DFT results

a freestanding polar orthorhombic (Pmn2_1) HfO2 (011) slab with 2 cation layers (hkl for a 3.4 × 5.1 × 3.8 Å cell, adsorbate-free, P+ and P− faces assigned as cut) was studied in PBEsol on r²SCAN+rVV10 geometries (remark: not checked against measurements), where its parent-crystal ΔE vs. bulk monoclinic (P21/c) equals 115.1 meV per cation.